clean RuAl(110), surface Ru atom (bonded to 2 H, 6 Al and 4 Ru; 0.1 Å above the adsorbate-free surface's top heavy atom; one of 3 alike) beside reacted trisilylamine (split into H4NSi3 (on Al and Ru) and 5 × H (on Ru)), coverage 1.00 per nm²; r2SCAN ΔSCF on r2SCAN+rVV10 geometries (remark: its lab check passed, but had no case like this; other products may be lower); Ru 3d5/2 core-level shift with respect to the substrate line: 0.05 eV; Ru 3d5/2 BE shift from the substrate line (initial-state part only): 0.12 eV; final-state term of ΔE_B(Ru 3d5/2) relative to the substrate peak: -0.07 eV